Simulation summary

GaYO3 (space group Imma, #74) / HSE06 hybrid DFT / energy of formation -2.84 eV/atom
BiScS2 (space group C2/c, #15) / AM05 (remark: doubtful: it includes the strain energy of another functional's geometry) / energy of formation -1.19 eV/atom
Cu2V3Ta (space group C2/m, #12) / PET-OMAD-S (machine-learned potential) / energy of formation 0.07 eV/atom
HgSiCl6 (space group R-3) / r²SCAN-L / energy of formation -0.89 eV/atom
Sc4PSeS2 (space group P2/m, #10) / PET-OMat-S (machine-learned potential) / energy of formation -1.75 eV/atom
Mg5Eu (space group P6/mmm, #191) / SevenNet-l3i5 (machine-learned potential) / energy of formation -0.04 eV/atom
VSi2C3 (space group Cmc2_1, #36) / r2SCAN meta-GGA / energy of formation -0.11 eV/atom
CuCoTi4 (space group P4/mmm, #123) / DFT (PBEsol) / energy of formation -0.22 eV/atom